Calculated properties

1. BiLiSr (#194): DFT (PBEsol) volume 29 Å³ per atom
2. MoRe2TaP4 (#156): r2SCAN meta-GGA formation energy -0.5 eV per atom
3. Lu2SiSe (P4/mmm): r2SCAN meta-GGA density 8.400 g/cm³, mean distance to the nearest neighbour 2.820 Å, lattice constant a 4.002 Å, lattice constant c 5.640 Å, mean distance from the Lu site to its 6 nearest neighbours 2.827 Å
4. CuGeAsTe (#160): DFT-LDA elastic Debye temperature 211.4 K